formula, system, theory, remark, optical effective mass of the holes [m_e], unscreened plasma energy [eV]
CdTe (F-43m) with Cu on 6.25% of the Cd sites (9.0×10²⁰ cm⁻³), "periodic array of neutral dopants, at the undoped r2SCAN+rVV10 lattice, no spin-orbit coupling", LAK on r2SCAN geometries, "the same calculation in HSE06 missed its lab check; the mass is rough, as the band is strongly mixed", 0.686, 1.35